Computed values

ordered Ba0.5Sr0.5RuO4 in R-3, no. 148 by r2SCAN (remark: has imaginary modes) -> wavenumber of the most imaginary phonon mode -34 1/cm, highest phonon frequency ω_max 851 1/cm
AgAsF6 in Fm-3m by r2SCAN (remark: has imaginary modes) -> wavenumber of the most imaginary phonon mode -44 1/cm, highest phonon frequency ω_max 714 1/cm, highest Γ-point LO phonon wavenumber 714 1/cm
palmierite-type Nb2Ba3O8 by r2SCAN (remark: has imaginary modes) -> wavenumber of the most imaginary phonon mode -47 1/cm, highest phonon frequency ω_max 874 1/cm, highest Γ-point LO phonon wavenumber 874 1/cm
BaSn4Te5 in Immm by r²SCAN+rVV10 (remark: has imaginary modes) -> wavenumber of the most imaginary phonon mode -52 1/cm, highest phonon frequency ω_max 169 1/cm, highest Γ-point LO phonon wavenumber 169 1/cm
YBiIrO6 in P-31c by r2SCAN (remark: has imaginary modes) -> wavenumber of the most imaginary phonon mode -53 1/cm
SnGe(PO4)2 in C2/m by r2SCAN (remark: has imaginary modes) -> wavenumber of the most imaginary phonon mode -85 1/cm, highest phonon frequency ω_max 1208 1/cm, highest Γ-point LO phonon wavenumber 1202 1/cm
BaBiF6 in P42/mcm by r2SCAN (remark: has imaginary modes) -> wavenumber of the most imaginary phonon mode -36 1/cm
Mg2Nb2O7 in C2/m by r2SCAN (remark: has imaginary modes) -> wavenumber of the most imaginary phonon mode -48 1/cm, highest phonon frequency ω_max 1010 1/cm, highest Γ-point LO phonon wavenumber 1010 1/cm
Ag3RuF8 in C222 by r2SCAN (remark: has imaginary modes) -> wavenumber of the most imaginary phonon mode -20 1/cm
SnSr3S4 in I4/mmm, no. 139 by r²SCAN+rVV10 (remark: has imaginary modes) -> wavenumber of the most imaginary phonon mode -136 1/cm, highest phonon frequency ω_max 286 1/cm, highest Γ-point LO phonon wavenumber 286 1/cm
BiNiTeO6 in P-31c by r²SCAN+U (remark: has imaginary modes) -> wavenumber of the most imaginary phonon mode -207 1/cm
BaMnN3 in Cmcm by r2SCAN (remark: has imaginary modes) -> wavenumber of the most imaginary phonon mode -153 1/cm
BiAlP2O8 in C2/m, no. 12 by r2SCAN (remark: has imaginary modes) -> wavenumber of the most imaginary phonon mode -72 1/cm, highest phonon frequency ω_max 1270 1/cm, highest Γ-point LO phonon wavenumber 1270 1/cm
cubic pyrochlore Sc2Ge2O7 by r2SCAN (remark: has imaginary modes) -> wavenumber of the most imaginary phonon mode -23 1/cm, highest phonon frequency ω_max 871 1/cm
Ca8Sb4H2O in I4/mmm by r2SCAN (remark: has imaginary modes) -> wavenumber of the most imaginary phonon mode -63 1/cm, highest phonon frequency ω_max 1065 1/cm, highest Γ-point LO phonon wavenumber 1065 1/cm
AuSbP2O8 in C2/m, no. 12 by r2SCAN (remark: has imaginary modes) -> wavenumber of the most imaginary phonon mode -87 1/cm, highest phonon frequency ω_max 1291 1/cm, highest Γ-point LO phonon wavenumber 1289 1/cm
Ca2ScSbO6 in C2/m by r2SCAN (remark: has imaginary modes) -> wavenumber of the most imaginary phonon mode -125 1/cm, highest phonon frequency ω_max 784 1/cm, highest Γ-point LO phonon wavenumber 784 1/cm
TeSe2O6 in P21/c by r2SCAN (remark: has imaginary modes) -> wavenumber of the most imaginary phonon mode -186 1/cm, highest phonon frequency ω_max 824 1/cm
Sr6AsP3 in P21/c by r²SCAN+rVV10 (remark: has imaginary modes) -> wavenumber of the most imaginary phonon mode -35 1/cm, highest phonon frequency ω_max 300 1/cm, highest Γ-point LO phonon wavenumber 300 1/cm
Ni3CaBa2F12 in R-3m, no. 166 by r²SCAN+U (remark: has imaginary modes) -> wavenumber of the most imaginary phonon mode -93 1/cm, highest phonon frequency ω_max 566 1/cm
RhCoCa2O6 in P-1, no. 2 by r²SCAN+U (remark: has imaginary modes) -> wavenumber of the most imaginary phonon mode -121 1/cm
TlBa2CuHgO5 in I4mm by r2SCAN (remark: has imaginary modes) -> wavenumber of the most imaginary phonon mode -83 1/cm
RbGe3NbO9 in P-6c2, no. 188 by r2SCAN (remark: has imaginary modes) -> wavenumber of the most imaginary phonon mode -15 1/cm, highest phonon frequency ω_max 976 1/cm
MoNbSr2O6 in C2/m, no. 12 by r²SCAN+U (remark: has imaginary modes) -> wavenumber of the most imaginary phonon mode -55 1/cm, highest phonon frequency ω_max 803 1/cm
Ag3PSe4 in P-43n, no. 218 by r2SCAN (remark: has imaginary modes) -> wavenumber of the most imaginary phonon mode -19 1/cm, highest phonon frequency ω_max 412 1/cm
La3BiSn4O14 in R-3m by r2SCAN (remark: has imaginary modes) -> wavenumber of the most imaginary phonon mode -66 1/cm, highest phonon frequency ω_max 711 1/cm
Ge2As2Se5 in P-3m1, no. 164 by r²SCAN+rVV10 (remark: has imaginary modes) -> wavenumber of the most imaginary phonon mode -78 1/cm, highest phonon frequency ω_max 235 1/cm
GaBaF6 in R-3m, no. 166 by r2SCAN (remark: has imaginary modes) -> wavenumber of the most imaginary phonon mode -42 1/cm
HfFeCl6 in C2/c, no. 15 by r²SCAN+U+rVV10 (remark: has imaginary modes) -> wavenumber of the most imaginary phonon mode -155 1/cm, highest phonon frequency ω_max 332 1/cm
ZnLa3O6 in Cmc21, no. 36 by r2SCAN (remark: has imaginary modes) -> wavenumber of the most imaginary phonon mode -22 1/cm
TiMnAgS4 in Imma, no. 74 by r2SCAN (remark: has imaginary modes) -> wavenumber of the most imaginary phonon mode -30 1/cm
C2H3Cl3GaN in Pnma by r²SCAN+rVV10 (remark: has imaginary modes) -> wavenumber of the most imaginary phonon mode -113 1/cm, highest phonon frequency ω_max 3116 1/cm